DFT results

| formula | case | functional | remark | electron injection barrier at the contact [eV] | φB,p [eV] |
|---|---|---|---|---|---|
| interstitial H at the Pt(001)/GaAs(001) interface | 1.56 × 10¹⁴ atoms per square centimeter | HSE06 | an idealized interface; the same calculation in r2SCAN failed its lab check on Si and Ge | 0.84 | 0.51 |